| Compound | Case | Method | Remark | Ground-state Bader charge of Hf [e] | Spread of the Hf 4f7/2 initial-state shifts across like atoms (highest minus lowest) [eV] |
|---|---|---|---|---|---|
| hydroxylated monoclinic HfO2(-111), with 2.3 terminal OH and 2.3 bridging OH per nm² | surface Hf atom (bonded to 6 O, and to O of the adsorbate; 1.9 Å below the adsorbate-free surface's top heavy atom; one of 2 alike) beside the adsorbed product of the step Cr(CO)6 → Cr(CO)5* + CO, coverage 0.76 per nm² | r2SCAN on r2SCAN+rVV10 geometries | the product may have lower forms | 2.65 | 0.15 |